DFT results

In4 Ni4 Sr3 (space group I-43m, #217); r²SCAN; Ep,mid/Ep,max of the three principal plasma energies 1; flat-surface solar absorptance 42 %; visible light transmittance of a film 200 nm thick 0.00 %; −ε′/ε″ (555 nm) 0.28; 555 nm reflectivity 54 %; ΔR between polarizations at 555 nm 0 points
Ge3 Mn2 O8 (space group C2/m, #12); r²SCAN+U; mass per unit volume 5.43 g/cc; energy above the convex hull of competing phases 4 meV per atom